Computed values

[PBEsol] Mn2Fe3Ge (space group #194): formation energy per atom = 0.03 eV/atom
[PBEsol] NaRhS2 (space group #160): θD from elastic constants = 323.1 K
[r2SCAN] SnTe2 (space group Pa-3), +3% biaxial strain in the (111) plane (remark: doubtful): DOS near EF (about ±0.4 eV) = 0.474 states/eV per atom
[HSE06] Li2NiPbO4 (space group #10): conduction-band effective mass = 0.42 mₑ
[HSE06] Ta2Ni3PdAu2 (space group #72), Ibam order with 25% unlike pairs (remark: doubtful: it includes the strain energy of another functional's geometry): formation energy per atom = -0.20 eV/atom
[PET-OMAD-S (machine-learned potential)] Lu3Ru2Al (space group #123), -2.4% biaxial strain in the (001) plane: cell volume per atom = 18.6 Å³/atom
[r2SCAN+SOC] Mg4PdZn2 (space group R-3m) (remark: doubtful: it includes the strain energy of another functional's geometry): formation energy per atom = -0.24 eV/atom
[HSE06] silver tantalate (AgTaO3) (space group #12): calculated VBM–CBM gap = 3.26 eV
[r2SCAN] KTlZn2P2 (space group #164): calculated direct gap Eg,dir = 1.527 eV
[MS2] palmierite-type Ba3Nb2O8 (remark: doubtful): harmonic average of the effective mass of holes over crystal directions = 3.304 mₑ
[MN15-L] CsIrF6 (space group #166), +0.75% uniaxial strain along [0001]: largest local spin magnetic moment μ_spin = 1.488 μ_B
[MS-B86bl] Al4Bi3Sb (space group I4mm) (remark: doubtful: it relaxed to a cell whose proportions differ from the given one's by over 8%): cell volume per atom = 30.0 Å³/atom
[HSE06] Sc2FeZn4Ge2 (space group #139), spins ferromagnetic: calculated VBM–CBM gap = 0.00 eV
[PBEsol] Zr3Ti2Si3 (space group #63): calculated VBM–CBM gap = 0.00 eV
[PET-OMat-S (machine-learned potential)] Ag2HgBr2I2 (space group #1): lowest Γ-point phonon frequency excluding acoustic modes (imaginary reported as negative) = 25.88 1/cm
[MACE-MPA-0 (machine-learned potential)] Lu6TaO12 (space group #148) (remark: without LO-TO splitting): ω_max(Γ) = 730 1/cm
[PBEsol] ordered Sr0.5Ca0.5TiO3 (space group #31): calculated VBM–CBM gap = 2.23 eV
[HSE06] Ca2SiTe4 (space group #74), Imma order with 62% unlike pairs: calculated VBM–CBM gap = 0.00 eV
[r2SCAN+D3(BJ)] C2I4O2Pt2 (space group #15), at 1 GPa (remark: doubtful): conduction-band effective mass = 1.72 mₑ
[WC] dilithium disulfide (LiS) (space group #225) (remark: doubtful: it includes the strain energy of another functional's geometry): formation energy per atom = -0.57 eV/atom
[r2SCAN+D3(BJ)] carbon ditelluride (CTe2) (space group #205): conduction-band effective mass = 1.87 mₑ
[rVV10] Cu2S3 (space group #166): cell volume per atom = 16.0 Å³/atom
[HSEsol] Cd6S2SeTe3 (space group #156): calculated direct gap Eg,dir = 0.730 eV
[PBEsol] ordered Sn0.5Si0.5N (space group #46): harmonic average of the effective mass of holes over crystal directions = 0.501 mₑ